rev-vdW-DF2 run on acac adsorbed on Al/Ir-terminated IrAl(110), acac: acetylacetonate finished: d_min(C–Ir), adsorbate C to surface Ir = 2.16 angstrom, d_min(O–Al), adsorbate O to surface Al = 1.86 angstrom, d_min(O–Ir), adsorbate O to surface Ir = 2.24 angstrom, r_max(C–C), adsorbate-internal bonds = 1.51 angstrom, d_max(C-O) within the adsorbate = 1.39 angstrom
rev-vdW-DF2 run on CCHCHCHCHC adsorbed on Ir(111) with an O precoverage of 5.8 nm⁻², 1.03 nm² of surface per periodic cell finished: d_min(C–Ir), adsorbate C to surface Ir = 2.01 angstrom, r_max(C–C), adsorbate-internal bonds = 1.42 angstrom
rev-vdW-DF2 run on HCN adsorbed on Si-terminated IrSi(011) (axes b < a < c) finished: d_min(C–Ir), adsorbate C to surface Ir = 2.07 angstrom, d_min(C–Si), adsorbate C to surface Si = 2.33 angstrom, d_min(N–Si), adsorbate N to surface Si = 1.78 angstrom, internal C-H bond length of the adsorbate = 1.11 angstrom, internal C-N bond length of the adsorbate = 1.27 angstrom